Crystal; Symmetry; Case; Theory; Result
NaBiTi2O6; P4mm; +1% biaxial strain in the (001) plane; LDA; strain along the (001) plane normal -1.495 %
AlB3N4; Imm2; at 0.5 GPa; PBE+D3(BJ); cell volume per atom 10.1 Å3/atom